compound; symmetry; system; theory; remark; result
supported In_5 cluster on bare ZrN(100); -; lowest-energy structure found, unreacted with the surface; RPBE; the same calculation in r2SCAN+rVV10 missed its lab check; "E_b = [n E_adatom/slab − E_cluster/slab − (n − 1) E_slab]/n 0.34 eV; binding energy of one atom to the rest of the adsorbed cluster, relative to an isolated adatom (positive if bound) 0.16 eV; E_b = (E_slab + n E_atom − E_cluster/slab)/n 1.95 eV; fragmentation energy into adsorbed clusters of 3 and 2 atoms 0.24 eV"
beta-N4Si3; P6_3/m; Cd on the Si site (Cd_Si), total spin moment of 1 μB in the -1 charge state and 0 μB in the -2 charge state; HISS; "from an extrapolated curve; such barriers missed their lab check, and real ones can be far lower"; classical hole-capture energy barrier from the crossing of the configuration-coordinate curves, initial charge -2 0.43 eV
InGaZnO4 in the amorphous phase; -; "O atom (bonded to 2 In and 1 Ga; 3.40 Å from the defect) at an O vacancy holding one H (charge +1; as H on metal; the missing O was bonded to 1 In and 2 Ga; nearest metals Ga at 1.9 Å, Ga at 2.1 Å, In at 2.3 Å, Zn at 2.8 Å and Zn at 3.1 Å)"; HSE06 on r2SCAN geometries; "such values missed their lab check; a learned potential made the glass; includes a lasting rearrangement of the glass"; ¹⁷O quadrupole coupling C_Q (eQV_zz/h) 4.64 MHz
C2H4 adsorbed on silanol-terminated α-quartz SiO2(0001), 9.7 geminal Si–OH nm⁻²; -; molecular adsorption, coverage 0.70 nm⁻²; r2SCAN+rVV10; this method missed its lab check; E_ad (negative values indicate attraction to the surface) -0.25 eV
vacuum-separated Hf0.5Zr0.5O2 (001) slab containing 6 cation layers and constructed from the monoclinic structure (space group P21/c); -; Hf and Zr alternating plane by plane, 1 surface O swapped one-for-one for NH on each side of a cell of area 27 Å²; r2SCAN+rVV10; "not checked against measurements; sensitive to the arrangement of H"; "effective CN in cation plane 1, counted from the surface of higher vacuum energy 4.9; effective CN in cation plane 2, counted from the surface of higher vacuum energy 6.4; effective CN in cation plane 3, counted from the surface of higher vacuum energy 6.6; effective CN in cation plane 4, counted from the surface of higher vacuum energy 6.6; effective CN in cation plane 5, counted from the surface of higher vacuum energy 6.4; effective CN in cation plane 6, counted from the surface of higher vacuum energy 4.9"
clean C54-TiSi2(001); -; "reaction HfCp2Cl2 → Hf(C5H5)Cl2* + C5H5* (with further changes of bonds; HfCp2Cl2 = dichlorobis(cyclopentadienyl)hafnium), 1.57 nm² slab cell, gas phase at 10 Pa"; transition-state theory on optB88-vdW//r2SCAN+rVV10; "r2SCAN+rVV10 missed its lab check on sticking probabilities; a higher saddle may lie on the way; other bonds change too; the adsorbed molecule has a nearly broken bond; the saddle may be that of another motion; the slab has a lower form"; "log10 of the site-normalised net rate (s⁻¹) at 150 °C, parallel reactions not considered 4.1; log10 of the site-normalised net rate (s⁻¹) at 250 °C, parallel reactions not considered 4.1; log10 of the site-normalised net rate (s⁻¹) at 350 °C, parallel reactions not considered 3.9; log10 of the site-normalised net rate (s⁻¹) at 450 °C, parallel reactions not considered 3.7"
Mo3Si; Pm-3n; substrate-free layer, 0.67 nm thick, parallel to the (100) plane, 5 atomic layers thick, Mo/Si-terminated on both sides, at 300 K, current parallel to the better-conducting in-plane <100> axis; PBEsol on rescaled r2SCAN geometries; not checked against measurements; "width-normalized ballistic conductance 8.38 G₀/nm; area-specific ballistic conductance G_bal/A 0.971 ×10¹⁵ S/m²; ballistic G/A as a fraction of the bulk value 1.20; conductivity ratio σ/σ_bulk assuming equal, constant relaxation times 0.959"
O3W; P2_1/c; Ru on the W site (Ru_W), chemical potentials referenced to the elemental phases; r2SCAN with HSE06 band edges; not checked against measurements; "midgap formation energy 6.75 eV; defect charge state q (E_F at midgap) 0.00 e"
isolated neutral I–Ta diatomic system; -; lowest-energy state found, with respect to the isolated atoms; scalar-relativistic PBE0; not checked against measurements; "V(r = 0.4 Å) 8364.6 eV; V(r = 0.45 Å) 5772.4 eV; V(r = 0.5 Å) 4117.0 eV; V(r = 0.6 Å) 2249.2 eV; V(r = 0.7 Å) 1285.4 eV; V(r = 0.8 Å) 760.7 eV"
amorphous Al2O3 with 7.2 OH per nm²; -; reacted B2H6 (rearranged), coverage 0.90 per nm²; r2SCAN on r2SCAN+rVV10 geometries; "one small patch, and a learned potential made the glass; the surface is metastable, as it has a lower form; other products may be lower"; ΔVL on adsorption with respect to the adsorbate-free substrate 0.60 eV
reaction [Ru(H2O)6]²⁺ + CH2N5⁻ ⇌ [Ru(CH2N5)(H2O)5]⁺ + H2O in aqueous solution; -; ligand, in any protonation state: 5-aminotetrazolate; ωB97M-V/SMD//B3LYP-D4 with no outer waters; "this method missed its lab check; the method's mean absolute error on like measurements is 8.1 log units"; "binding constant expressed as log10 K at 25 °C 12.6; standard Gibbs free energy change for the reaction at 25 °C -72.1 kJ/mol"
vacancy-compensated La-doped Hf0.5Zr0.5O2 (monoclinic, P21/c) with 12.5% La on cation sites and 3.12% vacancies on O sites; -; polar-phase (001) in-plane lattice, ε_∥ = 0%, this phase in its lowest-energy epitaxial orientation, single quasirandom Hf14Zr14La4O62 supercell; r2SCAN+rVV10; -; "average Bader charge of La 2.15 e; average Bader charge of Hf 2.71 e; average Bader charge of Zr 2.67 e; average Bader charge of O -1.35 e"